When Np$_{2}$H$_{2}$I$_{3}$Cl [P3m1] is calculated with r2SCAN+rVV10, the electron effective mass is 2.00 m₀.
We ran DFT-r2SCAN on Ba$_{3}$La$_{4}$O$_{9}$ [R3] and found that its electron effective mass is 0.72 m₀.
We ran r2SCAN+U on CoF2 [Pbcn] and found that its electron effective mass is 34.00 m₀.
We ran r2SCAN+rVV10 on Cs$_{2}$Ce$_{2}$SeS$_{3}$ [P3m1] and found that its electron effective mass is 1.30 m₀.
When C10H14MgN4O8 [P-1] is calculated with r2SCAN+rVV10, the electron effective mass is 3.90 m₀.
We ran r2SCAN+U on NaTlWF6 [P-31c] and found that its electron effective mass is 49.00 m₀.
When LiMnCr$_{2}$F$_{8}$ [Cmm2] is calculated with r2SCAN+U, the electron effective mass is 5.60 m₀.
When PbMoP$_{2}$O$_{8}$ [C2/c] is calculated with r2SCAN+U, the electron effective mass is 11.00 m₀.
We ran DFT-r2SCAN on AcTiO$_{3}$Cl [C2/m] and found that its electron effective mass is 12.00 m₀.
When CsClO$_{2}$ [Cmcm] is calculated with DFT-r2SCAN, the electron effective mass is 0.89 m₀.
We ran r2SCAN+U on Li6V2O7 [P-1] and found that its electron effective mass is 5.60 m₀.
When RbErS$_{2}$ [R-3m] is calculated with r2SCAN+rVV10, the electron effective mass is 0.52 m₀.
When C9H21O4P [P63] is calculated with r2SCAN+rVV10, the electron effective mass is 6.80 m₀.
When Tl$_{2}$MgNpSe$_{4}$ [P2/m] is calculated with r2SCAN+rVV10, the electron effective mass is 4.00 m₀.
We ran r2SCAN+rVV10 on Cs$_{2}$CuSb [Cmcm] and found that its electron effective mass is 0.52 m₀.
We ran r2SCAN+rVV10 on Sr2ZnP2 [Ibam] and found that its electron effective mass is 0.66 m₀.
When CrO$_{3}$ [P2$_{1}$/c] is calculated with r2SCAN+rVV10, the electron effective mass is 2.20 m₀.
When Na$_{3}$Cr$_{2}$TiTe$_{6}$ [C2/m] is calculated with r2SCAN+rVV10, the electron effective mass is 1.40 m₀.
We ran r2SCAN+rVV10 on Ba2SrNpS6 [P21/c] and found that its electron effective mass is 3.80 m₀.
When InBr$_{3}$ [R-3] is calculated with r2SCAN+rVV10, the electron effective mass is 0.43 m₀.
We ran r2SCAN+rVV10 on SiOCl2 [P-1] and found that its electron effective mass is 0.55 m₀.
When Ca$_{6}$PbO$_{8}$ [Fm-3m] is calculated with DFT-r2SCAN, the electron effective mass is 0.45 m₀.
When BaSrZnWO$_{6}$ [F-43m] is calculated with DFT-r2SCAN, the electron effective mass is 1.70 m₀.
We ran r2SCAN+rVV10 on CsBiZn$_{2}$Cl$_{8}$ [R-3] and found that its electron effective mass is 0.93 m₀.